Simulation summary

Mg2TiO4 [P1] by DFT-r2SCAN → formation energy from the elements -3.07 eV/atom [measured: Mg2TiO4 (Fd-3m): formation enthalpy = -2164 kJ/mol (298 K)]
Be5O24Si6Zn7 [#1] by DFT-HSE06 → formation energy from the elements -2.46 eV/atom
Fe3In2O6 [#2] by r2SCAN+U → formation energy from the elements -1.58 eV/atom
Na2HfS3 [C2/c] by r2SCANh → formation energy from the elements -1.75 eV/atom
Co3S4Zn [#31] by DFT-r2SCAN → formation energy from the elements -0.60 eV/atom
Ba2HgIrO6 [#225] by r2SCAN+rVV10 → formation energy from the elements -1.75 eV/atom
Rh2S3 [Pbcn] by DFT-r2SCAN → formation energy from the elements -0.63 eV/atom [measured: formation enthalpy = -243 kJ/mol (orthorhombic, 298 K)]
FeNiSi [#62] by DFT-PBEsol → formation energy from the elements -0.48 eV/atom
CuMoO6Ti2 [#51] by r2SCAN+U → formation energy from the elements -2.49 eV/atom
N24NaSr11Ti8V4 [#8] by DFT-r2SCAN → formation energy from the elements -1.47 eV/atom
Y2In3N5 [P31m] by DFT-r2SCAN → formation energy from the elements -0.76 eV/atom
Ga2Mn2O5 [#194] by r2SCAN+U → formation energy from the elements -2.02 eV/atom
Cd2BeTe3 [P42/mnm] by r2SCAN+rVV10 → formation energy from the elements -0.42 eV/atom
GeN [Cmc21] by DFT-r2SCAN → formation energy from the elements -0.05 eV/atom
V2FeIr [Pmmm] by DFT-r2SCAN → formation energy from the elements -0.40 eV/atom
Cl7PrZr [#14] by r2SCAN+rVV10 → formation energy from the elements -2.39 eV/atom
Ba2RuO6 [Fm-3m] by DFT-r2SCAN → formation energy from the elements -1.81 eV/atom
AgAuBr3 [C2/m] by r2SCAN+rVV10 → formation energy from the elements -0.23 eV/atom
Cr2O6Re [#136] by DFT-r2SCAN → formation energy from the elements -2.13 eV/atom
Cd3F2H4O6Pb [#10] by r2SCAN+rVV10 → formation energy from the elements -1.44 eV/atom
Cs3SiTe3 [#12] by DFT-r2SCAN → formation energy from the elements -1.02 eV/atom
BiV3O6 [Pna21] by r2SCAN+U+rVV10 → formation energy from the elements -2.18 eV/atom
Y6O8(O2) [C2/m] by DFT-r2SCAN → formation energy from the elements -3.60 eV/atom
Co4Pd5W [#65] by DFT-r2SCAN → formation energy from the elements 0.06 eV/atom